We ran GGA-PBEsol on trihafnium tetranitride in C2/m, #12 (-1.5% (001) biaxial strain) and found that its E(ε) − E(0) is 7.676 meV per atom and its mean in-plane stress (negative in compression) is -6.452 GPa.
When orthorhombic barium indium oxide (uniaxial [100] strain of +1.2%) is calculated with PET-MAD-S 1.6 (machine-learned potential), the E(ε) − E(0) is 0.704 meV per atom and the tension-positive uniaxial stress is 1.078 GPa.
When ε-elemental iron (-0.75% (11-20) biaxial strain) is calculated with EAM (force field), the E(ε) − E(0) is 0.368 meV per atom and the mean in-plane stress (negative in compression) is -0.649 GPa.
When CdZnTe2 in Pmm2, #25 (-1% (001) biaxial strain) is calculated with bond-order (force field), the E(ε) − E(0) is 0.844 meV per atom and the mean in-plane stress (negative in compression) is -0.462 GPa.
When Al2NP in R3m, #160 (-1.2% (0001) biaxial strain) is calculated with vdW-DF-C09, the E(ε) − E(0) is 2.729 meV per atom and the mean in-plane stress (negative in compression) is -2.111 GPa.
When K2ThCu2S4 in C2/m, #12 (ε_biax = +1.5% in the (100) plane, all other strains zero) is calculated with GGA-PBEsol, the E(ε) − E(0) is 2.937 meV per atom and the mean in-plane stress (negative in compression) is 1.346 GPa.
When Hf2NbC3 in P-3m1 (+1.6% uniaxial strain along [0001]) is calculated with MACE-MPA-0 (machine-learned potential), the E(ε) − E(0) is 4.411 meV per atom and the tension-positive uniaxial stress is 7.243 GPa.
We ran r²SCAN on Ga2AlBP4 in P3m1 (-1.5% biaxial strain in the (10-10) plane) and found that its E(ε) − E(0) is 5.917 meV per atom and its mean in-plane stress (negative in compression) is -3.532 GPa.
When La2Ag4ZnIn3 in Amm2, #38 (shear strain of +4.5% between the [100] and [010] directions) is calculated with HSE12, the E(ε) − E(0) is 6.127 meV per atom and the shear stress component is 1.682 GPa.
When ZnCdGa4O8 in C2/m, #12 (shear strain of +3.6% between the [001] and [010] directions) is calculated with GGA-PBEsol, the E(ε) − E(0) is 2.167 meV per atom and the shear stress component is 1.776 GPa.
We ran r²SCAN+D3(BJ) on MgCd5Te6 in C222, #21 (shear strain of +3% between the [010] and [001] directions) and found that its E(ε) − E(0) is 1.892 meV per atom and its shear stress component is 0.588 GPa.
When ZnSnSb2 in I-42d (-1% uniaxial strain along [110]) is calculated with r²SCAN, the E(ε) − E(0) is 0.757 meV per atom and the tension-positive uniaxial stress is -0.761 GPa.
We ran GGA-PBEsol on InVO4 in Cmcm (+1.6% uniaxial strain along [100], other dimensions held) and found that its E(ε) − E(0) is 2.151 meV per atom and its tension-positive uniaxial stress is 3.152 GPa.
We ran SG4 on Pb2SnS3 in Immm (+0.5% biaxial strain in the (010) plane) and found that its E(ε) − E(0) is 0.573 meV per atom and its mean in-plane stress (negative in compression) is 0.798 GPa.
We ran GGA-PBEsol on PbN3Cl in P2_1/m, #11 (uniaxial [001] strain of +0.8%) and found that its E(ε) − E(0) is 0.116 meV per atom and its tension-positive uniaxial stress is 0.260 GPa.
When SrCaPt2Ga in Imm2, #44 (-1% (010) biaxial strain) is calculated with SevenNet-0 (machine-learned potential), the E(ε) − E(0) is 1.039 meV per atom and the mean in-plane stress (negative in compression) is -0.731 GPa.